When MgScPt (Cmcm, #63) (-4.5% biaxial strain in the (001) plane) is calculated with r2SCAN, the longest Pt–neighbour distance in the first coordination sphere is 3.037 angstrom and the out-of-plane strain ε⊥ for the (001) orientation is 5.603 %. We ran WC on Sr₂CdO₂Br₂ (C2/m, #12) and found that its lowest zone-centre optic mode frequency (negative when imaginary) is 64.43 cm⁻¹. When ZnSiN2 (I-42d) (at 10 GPa) is calculated with CAM-B3LYP, the calculated lowest direct band-gap energy E_dir is 8.025 eV. We ran r2SCAN on Ag₂HgSiS₄ (Pmn2₁, #31) and found that its lowest zone-centre optic mode frequency (negative when imaginary) is 22.75 cm⁻¹. When TlGaF₆ (R3̄, #148) is calculated with r2SCAN, the static relative permittivity is 7.5. When In₂AlBP₄ (Amm2, #38) is calculated with HSE06 (remark: doubtful: it includes the strain energy of another functional's geometry), the formation energy from the elements is -0.20 eV/atom. When TaHfMoS₆ (P3m1, #156) is calculated with r2SCAN+D3(BJ), the bulk modulus B0 is 52 GPa. We ran PBEsol on Ba₂TcH₇ (Cm, #8) and found that its minimum first-shell coordination distance d_min of H is 1.665 angstrom and its longest H–neighbour distance in the first coordination sphere is 1.970 angstrom. When RbKPb2S3 (Cm) is calculated with PET-MAD-S 1.6+D3(BJ) (machine-learned potential), the maximum zone-centre phonon frequency ω_max of the modelled cell is 283.6 cm⁻¹. We ran SCAN+rVV10 on ordered Ga₀.₂₅Al₀.₇₅As (P2/m, #10) and found that its cell volume per atom is 18.2 A^3/atom. When ordered Si₀.₅Sn₀.₅ (P6₃mc, #186) is calculated with GFN1-xTB (tight binding), the cell volume per atom is 27.6 A^3/atom. We ran r2SCAN+D3(BJ) on CaAg₂SiS₄ (I222, #23) and found that its formation energy from the elements is -1.02 eV/atom. When ZrTaW2Ge2 (P4mm) is calculated with r2SCAN-L, the formation energy from the elements is -0.18 eV/atom. When VNb₂C₂ (Immm, #71) is calculated with HSE06, the cell volume per atom is 11.9 A^3/atom. We ran HSE06 on PdPbF₆ (R3̄, #148) (+2% biaxial strain in the (0001) plane) (remark: doubtful: it relaxed to a cell whose proportions differ from the given one's by over 8%) and found that its calculated lowest direct band-gap energy E_dir is 3.589 eV, its E_strain is 0.298 meV/atom and its mean biaxial stress (tension positive) is 0.141 GPa. When CsAcSeTe (R3m) (-2.4% uniaxial strain along [0001]) is calculated with r2SCAN, the E_strain is 2.651 meV/atom and the σ (uniaxial, tension positive) is -0.819 GPa. We ran PBEsol on HfWSi (Fmmm, #69) (remark: without LO-TO splitting) and found that its highest-frequency Γ mode without LO–TO splitting is 440 cm⁻¹. We ran r2SCAN+D4 on ordered Zn₀.₂₅Mg₀.₇₅S₀.₇₅Se₀.₂₅ (R3m, #160) (+1.5% biaxial strain in the (11-20) plane) and found that its cell volume per atom is 22.9 A^3/atom. When RbTlBa₂Cl₆ (R3, #146) is calculated with PBEsol, the Debye characteristic temperature from elastic data is 120.7 K. When ScRhAu2 (P4/mmm) is calculated with PBEsol, the bulk modulus B0 is 176 GPa. We ran PBEsol on ScZn₃AlO₆ (R3m, #160) and found that its formation energy from the elements is -2.31 eV/atom. When FeCo₄ (R3̄m, #166) is calculated with HSE06, the formation energy from the elements is -0.16 eV/atom. We ran PET-OMAD-S (machine-learned potential) on ordered Mg₀.₅Hg₀.₅S (P3m1, #156) (+1.5% uniaxial strain along [1-100]) and found that its cell volume per atom is 24.0 A^3/atom. When ordered Ge₀.₅Si₂.₅N₄ (F4̄3m, #216) (+1.6% uniaxial strain along [111]) is calculated with r2SCAN+D3(BJ)-ATM, the cell volume per atom is 8.6 A^3/atom. When Sn3GeS2Se6 (P3m1) (-0.8% biaxial strain in the (0001) plane) is calculated with MACE-MPA-0+D3(BJ) (machine-learned potential), the lowest zone-centre optic mode frequency (negative when imaginary) is 15.37 cm⁻¹. We ran PET-MAD-S 1.6 (machine-learned potential) on Zr₃WIn₂C₂ (P3m1, #156) and found that its stiffness matrix element C44 is 81.13 GPa, its Hill-averaged Poisson ratio is 0.229, its speed of sound (longitudinal, polycrystalline) is 5.120 km s⁻¹, its shear sound speed (polycrystalline) is 3.036 km s⁻¹ and its Debye characteristic temperature from elastic data is 387.1 K. When YZrInGa (P4mm, #99) is calculated with optB88-vdW (remark: doubtful), the mean magnitude of the group velocity on the Fermi surface is 2.871 10⁵ m/s. We ran r2SCAN on ZnNi₂AuN (P4/mmm, #123) (on the lattice of MgNi2AuN) and found that its magnetic moment is 0.00 μ_B/atom. When Al4AsSb3 (P-4m2) is calculated with r2SCAN, the electron effective mass is 0.21 m_e. We ran r2SCAN on Ba₂Cu₂STeSe (Cm, #8) and found that its cell volume per atom is 26.1 A^3/atom. When Ag₂HgGeTe₄ (I4̄2m, #121) is calculated with PBEsol, the formation energy from the elements is -0.06 eV/atom. We ran r2SCAN+D3(BJ)-ATM on Ta₅TiC₃ (P3m1, #156) and found that its cell volume per atom is 13.6 A^3/atom.